First-principles data

amorphous InGaZnO_x (In/Ga/Zn molar ratio 1/3/6), Zn atom (bonded to 4 O; 3.25 Å from the defect) at interstitial H (charge +1; as a hydroxyl; nearest metals Ga at 2.3 Å, Zn at 2.5 Å, In at 2.6 Å, In at 2.9 Å and Ga at 2.9 Å) by LAK on r²SCAN geometries (remark: such values missed their lab check; a learned potential made the glass) → C_Q (e²qQ/h) of ⁶⁷Zn 28.8 MHz
amorphous SiO2 with 4.1 Si-CH3 per nm², C atom (in C7H6O; bonded to 3 C) of reacted benzaldehyde (turned into C8H9O (with CH3 from the slab, on Si)), coverage 0.69 per nm² by HSE06 ΔSCF on r²SCAN+rVV10 geometries (remark: not checked against measurements; one small patch, and a learned potential made the glass; other products may be lower) → core-level C 1s binding-energy shift (relative to C bonded to 3 C in gaseous benzaldehyde) -1.59 eV
first transition state in the aqueous cleavage of the Si-H bond of Si(SiH3)(OH)2-H (a cluster model of silicon) by F⁻, 3 further explicit waters, etchant at 1 mol/L, associative path; at this point: Si-F forms by B3LYP-D4/C-PCM → Si-H bond distance (bond to the leaving group) 1.478 angstrom, magnitude of the imaginary vibrational frequency 60 1/cm, r(Si–F, forming) 2.229 angstrom, ∠(forming bond, bond to LG) 79 degrees
additional iridium atom in the amorphous SiO2 matrix, charge +3, mean over cells' lowest sites by DFT (r2SCAN) (remark: this method missed its lab check; a learned potential made the glass) → dNN of Ir 1.96 angstrom
unsupported 6-cation-layer Hf0.5Zr0.5O2 (100) slab cleaved from the antipolar Pbca phase, indexed on a 10.0 × 5.2 × 5.1 Å cell, Hf and Zr in alternate planes, 1×2 cell, bare by r²SCAN+rVV10 (remark: not checked against measurements) → mean interplanar spacing of cation planes 1 and 2 over both film surfaces, indexed from each surface inwards 2.262 angstrom, mean interplanar spacing of cation planes 2 and 3 over both film surfaces, indexed from each surface inwards 2.703 angstrom, mean interplanar spacing of cation planes 3 and 4 over both film surfaces, indexed from each surface inwards 2.307 angstrom
Al7 B1 N8 (Cm, No. 8), boron-site molybdenum, an ordered alloy, with the pure elements as reservoirs by rev-vdW-DF2 with HSE06 band edges (remark: not checked against measurements) → energy of defect formation with the Fermi level at the gap centre 2.16 eV, stable charge state q at midgap EF 1 e
a-InGaZnO4 at a low density of 5.53 g/cm³, O atom (bonded to 1 In, 1 Ga and 1 Zn at 1.85 to 2.10 Å), defect-free, quenched sample 5 by HSE06 on r²SCAN geometries (remark: such values missed their lab check; a learned potential made the glass) → ¹⁷O quadrupolar coupling constant C_Q 6.99 MHz
H-covered Ge(001)-2×1, reaction H* + H* → H2(g) (recombinative desorption) with one atom from each of two neighbouring top atoms that aren't dimerised (GeH-H and GeH-H), 2.56 nm² cell by RPBE//r²SCAN+rVV10 (remark: r2SCAN+rVV10 missed its lab check on barriers; a lower path may exist) → energy barrier 1.84 eV, Eb,rev referenced to the adsorbed products 2.15 eV
the aqueous cleavage of the Si-F bond of Si(OH)F2-F by water (helped by HF), 3 further explicit waters, etchant at 1 mol/L, associative path by DLPNO-CCSD(T)/CBS//B3LYP-D4 plus ωB97M-V/SMD solvation (remark: this method missed its lab check; in ωB97M-V/SMD it lies below a neighboring minimum, so is no barrier from that side) → relative Gibbs energy of TS1 (Si-O formation, 25 °C, separated reactants taken as zero) 38.7 kJ/mol, relative free energy of the second transition structure (H transfer) at 25 °C, with the sum of the isolated reactants set to zero 20.5 kJ/mol
hydrogenated amorphous carbon with 36 atomic percent hydrogen (simulated as C96H54), reaction C=C + HF → C(F)-CH of one molecule with one C=C bond, at one 1.37 Å bond picked for a low product, with the attacked C bonded to 1 H and 2 C, and the double bond's other C to 3 C at angles of 108° and 127° to the bond by rev-vdW-DF2 on r²SCAN+rVV10 geometries (remark: barely checked against measurements; the glass is a bond-switching model; probably about 0.2 eV too low, to judge by coupled cluster on molecules) → transition-state energy relative to the gas-phase molecule and pristine glass 1.98 eV, activation energy relative to the molecule's lowest-energy state next to the bond 2.32 eV
product complex of the gas-phase protolysis Ni(CH2CHCH2)Cp + HI → Ni(CH2CHCH2)I + CpH, singlet by ωB97X-D3(BJ) → entropy relative to the separated reactants at 298 K and 1 bar -136.1 J/(mol K), sum of Hirshfeld atomic charges Σq over the fragment from reactant 1 0.25 e
regular O site near the interface between amorphous InGaZn4O7 and amorphous HfO2 on top of it, 0.1 Å into the amorphous InGaZn4O7 from interface 2, total charge +1, reaction: O-H → H on another O, sought towards the channel's middle by r²SCAN + transition-state theory with a kT/h prefactor (remark: one path at one site in one model; not checked against measurements) → log10 of the ZPE-corrected forward rate constant in s⁻¹ at 125 °C 7.6, log10 of the ZPE-corrected forward rate constant in s⁻¹ at 400 °C 10.0, log10 of the backward rate constant in s⁻¹, including ZPE correction, at 125 °C 7.7, log10 of the backward rate constant in s⁻¹, including ZPE correction, at 400 °C 10.0
[Co(OH)(H2O)5]⁺(aq) = [Co(OH)2(H2O)4](aq) + H⁺(aq) by ωB97M-V/SMD//B3LYP-D4 with 12 explicit outer waters (remark: this method missed its lab check; the method's mean absolute error on like measurements is 1.6 log units) → pKa (25 °C) 10.0, ΔG° of reaction at 25 °C 56.9 kJ/mol
heavily aluminum-doped 3C-SiC (F-43m, doping concentration 3.0×10²¹ cm⁻³, 6.25% Si-site substitution), periodic array of neutral dopants, at the undoped r2SCAN lattice, no spin-orbit coupling by DFT (r2SCAN) (remark: not checked against measurements) → scattering potential of the dopant for valence band holes (product of cell volume and r.m.s. matrix element, wave vector change 1.02 Å⁻¹, 0.17 eV from the band edge) 41 eV Å³
Pd at the (10-12)[1-210] symmetric tilt grain boundary in hcp Ru, substituting on the most open Ru site, one solute atom per 0.69 nm² by DFT (r2SCAN) (remark: this method missed its lab check) → impurity segregation energy with respect to the substitutional position in bulk Ru (negative = attractive) -0.33 eV
wurtzite-structure GaN with 16.7% of its cation sites occupied by Lu, stress-free, one quasi-random Ga40Lu8N48 cell, uniform polarization reversal through the layered hexagonal structure by DFT-PBEsol (remark: the same calculation in r2SCAN+rVV10 missed its lab check; real films switch at far lower fields) → intrinsic coercive field for forward switching, from the steepest slope of the energy path 29.3 MV/cm, backward-switching intrinsic Ec, from the steepest gradient of the energy–polarization path 29.3 MV/cm
bare Mo(110), ordered monolayer of the carboxylic acid C13H26O2 (R-COOH → RCOO* + ½ H2, R = dodecyl) by BEEF-vdW on rev-vdW-DF2 geometries (remark: not checked against measurements; a small difference, which magnifies errors; at one density or more, a carboxylate has bent over, and binds through its carbon too) → energy change per molecule added on taking the packing density from 3.58 to 4.09 per nm² (negative if energy is released) -1.1 eV, energy change per molecule added on taking the packing density from 4.09 to 4.77 per nm² (negative if energy is released) -2.6 eV
wurtzite-phase Zn0.67Mg0.33O (0001) layer between two grounded N-terminated TiN (111) contacts, 8 cation planes thick, ordered alloy with zigzag chains of the rarer cation, rock-salt TiN strained to fit the film, abrupt single-domain model by PBEsol on r²SCAN+rVV10 geometries (remark: not checked against measurements; the electrode is strained by up to 6.1%; an electrode reconstructed; a band edge is near the Fermi level in r2SCAN+rVV10, so carriers may spill into the film) → electric field in the film perpendicular to the interfaces (positive in the polarisation direction) 3.8 MV/cm
aqueous reaction C2H10O3Si3 (SMILES C[Si]1(C)O[SiH2]O[SiH2]O1) + H2O → Si(OH)(CH3)2(OSiH2OSiH2OH), undissociated molecules at 1 mol/L in pure water, no explicit solvent by ωB97M-V/SMD//B3LYP-D4 (remark: checked against only a few measurements) → G(products) − G(reactants) at 25 °C 13.0 kJ/mol, electronic energy of reaction -16.3 kJ/mol
bare, unpassivated (0001) surface of the α polymorph of Al2O3, Si atom (in C3H9Si; bonded to 3 C, and to O of the surface) of the adsorbed product of the step SiMe3Cl → SiMe3* + Cl*, coverage 0.73 per nm² by PBEsol ΔSCF on r²SCAN+rVV10 geometries (remark: not checked against measurements; the product may have lower forms) → Si 2p3/2 binding energy minus that of Si bonded to 3 C and one Cl in Si(CH3)3Cl gas -1.00 eV
Cr-doped tetragonal (P42/nmc) HfO2 with Cr on 12.5% of cation sites and compensating vacancies on 3.12% of O sites, stress-free, one quasi-random Hf28Cr4O62 cell by r²SCAN+rVV10 (remark: the tetragonal cell is distorted, and is tetragonal only on average) → crystal density 9.895 g cm⁻³, effective polar phonon wavenumber 280 1/cm
gaseous GeCl2(OiPr)2 by PBE0-D3(BJ) → shortest centre–ligand Ge–Cl bond length 2.119 angstrom, largest Ge-Cl separation between central Ge and a ligand Cl 2.140 angstrom, Ge-O internuclear separation (center-ligand) 1.742 angstrom, q_IAO of the central Ge 1.35 e, net Bader charge on the Ge center 2.25 e
the gas-phase dissociative electron attachment e⁻ + GaH2(SiMe3) → GaH(SiMe3) + H⁻ by PBE0-D3(BJ)//ωB97X-D3(BJ) (remark: not checked against measurements) → thermochemical reaction threshold ΔE(0 K) 2.57 eV
w-Al0.67Sc0.33N with mutually compensating cation and nitrogen vacancies (2.08% and 2.08% of the respective sublattices), stress-free, one quasi-random Al31Sc16N47 cell by r²SCAN+rVV10 → unit-cell parameter a 3.278 angstrom, cell parameter c 4.961 angstrom
conversion of adsorbed Hf(NH3)Cl4 to adsorbed Hf(HCl)(NH2)Cl3 on the Hf/N-terminated HfN(100) surface by harmonic transition-state theory on RPBE//rev-vdW-DF2 (remark: the program warned about an electronic state) → decadic logarithm of the forward rate coefficient in s⁻¹ at 200 °C -3.6, decadic logarithm of the forward rate coefficient in s⁻¹ at 300 °C -0.8, decadic logarithm of the forward rate coefficient in s⁻¹ at 400 °C 1.2, base-10 logarithm of the reverse reaction rate constant in s⁻¹ at 300 °C 11.2
amorphous HfO2 with 6.7 OH/nm², reaction O-[C6H11]* + MoCl5 → O-MoCl4* + [C6H11]Cl at a full inhibitor layer of 3-hexyne (bound by hexyne + H* → C6H11*; 2.5 per nm²), 1.19 nm² cell by r²SCAN+rVV10 (remark: not checked against measurements; one patch of a glass that a learned potential made; the separated products may be too high) → ΔE_rxn (separated reactants → separated products) -0.52 eV
the reaction CH2N* → CH2* + N* on Si-terminated NbSi2(10-12) by harmonic transition-state theory on rev-vdW-DF2 (remark: this method missed its lab check on barriers; the surface itself rearranges) → decadic logarithm of the forward rate coefficient in s⁻¹ at 200 °C 3.8, decadic logarithm of the forward rate coefficient in s⁻¹ at 300 °C 5.4, decadic logarithm of the forward rate coefficient in s⁻¹ at 400 °C 6.6, log10 of the site-normalized backward rate constant in s⁻¹ at unit coverages, 300 °C 0.8
H-terminated Si(100)-(2×1) (one H per dimer atom), F atom (in C4F5; bonded to C; F-C 1.31 Å; one of 4 alike) of reacted hexafluorobutadiene (split into C4F5 (on Si) and F (on Si)), coverage 0.85 per nm² by r²SCAN+rVV10 (remark: other products may be lower) → vertical distance above the highest heavy atom of the adsorbate-free surface 3.7 angstrom
neutral N atom interacting with a neutral Cd atom in vacuum, lowest electronic state found, relative to the separate atoms by scalar-relativistic MP2 (remark: not checked against measurements) → energy relative to the separated atoms at R = 0.15 Å 11003.2 eV, energy relative to the separated atoms at R = 0.2 Å 6433.7 eV, energy relative to the separated atoms at R = 0.25 Å 4009.4 eV, energy relative to the separated atoms at R = 0.3 Å 2620.2 eV, energy relative to the separated atoms at R = 0.35 Å 1795.7 eV, energy relative to the separated atoms at R = 0.4 Å 1284.2 eV
the gas-phase ion-pair formation e⁻ + n-Si4H10 → SiH3SiH2SiH2SiH2⁺ (rearranged) + H⁻ + e⁻, parent molecule: tetrasilane by r²SCAN-D4//ωB97X-D3(BJ) (remark: not checked against measurements) → thermochemical reaction threshold ΔE(0 K) 9.46 eV
H_i defect in amorphous In-Zn oxide, cation ratio In:Zn = 1:2, 156-atom sample no. 2, Fermi level at the conduction band minimum, against ½H2 by DFT (r2SCAN) (remark: a learned potential made the glass; not checked against measurements; corrected for the glass's own relaxation) → lowest defect formation energy over all sites, charge state +1 -1.72 eV
V4 Zn5 (I4/mmm, No. 139) by r²SCAN+rVV10//rev-vdW-DF2 (remark: only collinear orders in a small cell were searched) → total magnetic moment per formula unit 0.00 Bohr magnetons, largest local moment 0.70 Bohr magnetons